Calculated properties

4H-SiC [P63mc], O on C's site next to a vacancy of C, 4H polytype, charge -1, spin 1/2, on the hexagonal site of C and the quasi-cubic site of C, about Cs symmetry, nucleus: C with 4 Si at 1.84 to 2.19 Å, 2.19 Å from the atom with the most spin, mean of 2 alike by DD-PBE0 on HSE06 geometries => isotropic ¹³C hyperfine coupling a 64.8 MHz, axial ¹³C hyperfine coupling b (A∥ = a + 2b) 4.53 MHz, net spin on the atom (in its Voronoi cell) 0.063 electrons
monoclinic HfO2, carbon in an interstitial position (C_{i}), charge +3, spin 1/2, about C1 symmetry, nucleus: C with 3 O at 1.35 to 1.39 Å and 3 Hf at 2.62 to 2.74 Å, part of the defect and with the most spin by HSE06 hybrid DFT (remark: this charge is never the stable one) => isotropic ¹³C hyperfine coupling a 463 MHz, axial ¹³C hyperfine coupling b (A∥ = a + 2b) 63.3 MHz, net spin on the atom (in its Voronoi cell) 0.601 electrons, net s spin on the atom (in its PAW sphere) 0.070 electrons, net p spin on the atom (in its PAW sphere) 0.311 electrons
cubic diamond (C), copper at a substitutional site (CuC), charge -2, spin 1/2, about Cs symmetry, nucleus: C with 4 C at 1.53 to 1.55 Å, 3.87 Å from the atom with the most spin, mean of 2 alike by PBEsol on HSE06 geometries => isotropic ¹³C hyperfine coupling a 17.8 MHz, axial ¹³C hyperfine coupling b (A∥ = a + 2b) 1.75 MHz, net spin on the atom (in its Voronoi cell) 0.014 electrons
alpha-Al2O3 [R-3c], C on Al's site, charge +3, spin 1, about C1 symmetry, nucleus: C with 3 O at 1.29 to 1.30 Å, part of the defect, 2.84 Å from the atom with the most spin by HSE06 hybrid DFT => isotropic ¹³C hyperfine coupling a -0.10 MHz, axial ¹³C hyperfine coupling b (A∥ = a + 2b) 0.55 MHz, net spin on the atom (in its Voronoi cell) 0.001 electrons, net p spin on the atom (in its PAW sphere) 0.001 electrons
beta-Si3N4, carbon-carbon pair (CSi–CSi), charge -1, spin 1/2, about C1 symmetry, nucleus: C with 3 N at 1.29 to 1.47 Å, part of the defect, 3.67 Å from the atom with the most spin by HSE06 hybrid DFT (remark: this charge is never the stable one) => isotropic ¹³C hyperfine coupling a 3.98 MHz, axial ¹³C hyperfine coupling b (A∥ = a + 2b) 3.26 MHz, net spin on the atom (in its Voronoi cell) 0.027 electrons, net s spin on the atom (in its PAW sphere) 0.001 electrons, net p spin on the atom (in its PAW sphere) 0.018 electrons
wurtzite AlN [P63mc], C on N's site next to a vacancy of N, charge -1, spin 1/2, about Cs symmetry, nucleus: C with 4 Al at 1.90 to 1.92 Å, part of the defect, 3.54 Å from the atom with the most spin by HSE06 hybrid DFT => isotropic ¹³C hyperfine coupling a -3.80 MHz, axial ¹³C hyperfine coupling b (A∥ = a + 2b) 0.09 MHz, net spin on the atom (in its Voronoi cell) -0.004 electrons, net s spin on the atom (in its PAW sphere) -0.001 electrons, net p spin on the atom (in its PAW sphere) -0.002 electrons
α-quartz SiO2, carbon-magnesium pair (CSi–MgSi), charge -1, spin 1/2, about C1 symmetry, nucleus: C with 3 O at 1.21 to 1.32 Å, part of the defect, 2.55 Å from the atom with the most spin by DD-PBE0 on HSE06 geometries => isotropic ¹³C hyperfine coupling a -0.18 MHz, axial ¹³C hyperfine coupling b (A∥ = a + 2b) 0.94 MHz, net spin on the atom (in its Voronoi cell) -0.002 electrons